DFT results

Zr₃SnS₈, 2D form / DFT (r2SCAN) / E_vac − E_VBM: 6.92 eV
Al₂NCl, 2D form / PBEsol+D3(BJ) / E_vac − E_VBM: 5.36 eV
Al2TeSe, sheet / HSE06@PBE (remark: doubtful) / E_vac − E_VBM: 5.72 eV
ordered In₀.₅Ga₀.₅Se, 2D form / DFT-PBEsol (remark: doubtful) / E_vac − E_VBM: 5.86 eV